Q: What does r2SCAN+D3(BJ) give for a 2D slab of plutonium triiodide (PuI3) (Cmcm, no. 63) (2-layer slab)?
A: The net moment is 1.2 μB/atom.

Task: estimate the HSE06 result for a (110) slab of AgAuMn (I4mm, no. 107) (7.1 Å slab).
Answer: net moment 1.6 μB/atom

Q: What does LDA give for MoRhO5 (Pmma, no. 51)?
A: The net moment is 0.0 μB/atom.

Q: What does HISS give for MnLa2KO5 (Immm, no. 71)?
A: The net moment is 0.4 μB/atom.

Task: estimate the TM result for WMoSr4O8 (Cmmm, no. 65).
Answer: net moment 0.1 μB/atom

Q: What does r2SCAN give for a (110) slab of NiMgN (P4/mmm, no. 123) (6.6 Å slab) (remark: doubtful)?
A: The net moment is 0.2 μB/atom.

Q: What does LDA give for a (010) slab of Co4IrRu (Amm2, no. 38) (5.2 Å slab)?
A: The net moment is 1.1 μB/atom.

Q: What does HSE06 give for a (11-20) slab of TlRuF6 (R-3m, no. 166) (15.5 Å slab)?
A: The net moment is 0.4 μB/atom.